Compound, Case, Functional, Remark, Result
gaseous Fe(dmp)3, dmp: 3-dimethylaminopropyl, ωB97M-V//PBE0-D3(BJ), a ground state's spin is unsure, energy of the sextet relative to the quartet 47.3 kJ/mol; energy of the doublet relative to the quartet 56.6 kJ/mol
gaseous FeCl, -, ωB97M(2)//PBE0-D3(BJ), a ground state's spin is unsure, energy of the sextet relative to the quartet -3.2 kJ/mol